DFT results

According to PBE+D3, ordered InGaSb0.25As0.75Bi in #160 (remark: doubtful: it includes the strain energy of another functional's geometry) has an enthalpy of mixing ΔH_mix from the R3m end members InGaSbBi and InGaAsBi of -2.074 meV atom⁻¹.